r²SCAN run on SnS₂ (tin(IV) sulfide) (Fd3̄m) finished: directional harmonic mean hole mass ⟨1/m_h*⟩⁻¹ = 0.876 m0
MVS run on TaReS2Se2, sheet (remark: doubtful) finished: valence band maximum below the vacuum level = 6.1 eV
LDA run on Bi₄As₂Se₃ (P3̄m1), uniaxial strain ε = +1.5% along [11̄00] finished: calculated E_g = 0.2 eV
PBEsol+DMFT run on zirconium titanium nitride (ZrTi₂N₃) (I4/mmm), uniaxial strain ε = -2.25% along [110] finished: largest long-lived d-shell local moment in the paramagnetic state = 0.108 μ_B, maximum equal-time d-shell moment = 1.440 μ_B, quasiparticle mass renormalisation = 1.175
r²SCAN+SOC run on Mo₇Co₆ intermetallic (R3̄m), uniaxial strain ε = +4.5% along [11̄00] finished: density of states within about 0.4 eV of the Fermi energy = 0.987 states/eV per atom
r²SCAN+D3(BJ) run on cesium copper arsenide (CsCuAs) (C2/m) finished: mean atomic volume = 30 Å³/atom
rev-vdW-DF2 run on Ba₂AsVN₄ (P4mm), constrained to the Ba₂SbVN₄ lattice finished: density of states within about 0.2 eV of the Fermi energy = 0.167 states/eV per atom
GGA-PBEsol run on Ru6Cu2IrCo6 (Cm) (remark: not the ground state) finished: mean atomic volume = 12 Å³/atom
HSE run on SnGeSe₂ (Pmn2₁), uniaxial strain ε = +1% along [100] finished: calculated E_g = 1.1 eV
r²SCAN+rVV10 run on Au4Si (I-42m) (remark: doubtful: it includes the strain energy of another functional's geometry) finished: formation energy from the elements = 0.0 eV per atom
GGA-PBEsol run on cesium potassium rhenium bromide (CsKReBr₆) (F4̄3m) (remark: not the ground state) finished: average electron effective mass = 1.18 m0
GGA-PBEsol run on ScFe₄Ga intermetallic (F4̄3m), noncollinear tetrahedral spin configuration finished: average distance from each atom to its closest neighbor = 2.498 Å